At the MACE-MPA-0 (machine-learned potential) level, AlTi₅ (space group P6̄2m, no. 189) (remark: doubtful: the cell and its end members may not have kept one structure) shows an alloy formation energy referenced to the P63/mmc phases of titanium and aluminum of -159.5 meV per atom. According to PBEsol, TiAl5 (space group P-62m) (remark: doubtful: it includes the strain energy of another functional's geometry) has an alloy formation energy referenced to the P63/mmc phases of titanium and aluminum of -88.14 meV per atom. At the MACE-MPA-0 (machine-learned potential) level, titanium aluminide (space group Amm2, no. 38) (remark: doubtful: the cell and its end members may not have kept one structure) shows an alloy formation energy referenced to the P63/mmc phases of titanium and aluminum of -291.4 meV per atom.